## WTi3O8 (Cmmm, no. 65)
PBEsol results
remark: doubtful
density of states within about 0.4 eV of the Fermi level: 0.487 states/eV per atom

## MoSi3C4 (P-43m, no. 215)
PBE results
remark: not the ground state
formation energy: 0.19 eV/atom

## TiNi5 (F-43m, no. 216), neutral Ni-on-Ti antisite, Ni-rich limit, 24-atom supercell
r2SCAN results
formation energy: 2.04 eV

## Ga5As4Sb (R3m)
PET-MAD-S 1.6+D3(BJ) (machine-learned potential) results
bulk modulus: 62 GPa

## (1 0 0) LaNiBN surface (P4/nmm, no. 129), 5.6-Å-thick slab
PBE results
density of states within about 0.2 eV of the Fermi level: 0.521 states/eV per atom

## MoW2Re (Ama2, no. 40)
PBE results
density of states within about 0.4 eV of the Fermi level: 0.742 states/eV per atom
energy of mixing from W3Re and Mo3Re in the Pm-3n structure: -5.603 meV/atom

## SnSiGe2O8 (C2, no. 5)
r2SCAN results
formation energy: -1.98 eV/atom

## rock-salt PbTe (Fm-3m), (001) surface, 12.9 Å film
PBE results
remark: doubtful: it includes the strain energy of another functional's geometry
surface energy: 0.14 J/m2